Interstitial Cu next to substitutional Ga in diamond cubic Si [Fd-3m] (charge 0, atom: Cu with 1 Ga at 2.39 Å and 9 Si at 2.47 to 2.81 Å, part of the defect) was studied in HSE06 ΔSCF on r2SCAN geometries (remark: such values missed their lab check, which had only other elements; one k-point can split like atoms by about 0.3 eV), where its Cu 2p binding energy minus that of interstitial copper in charge state +1 equals -0.60 eV.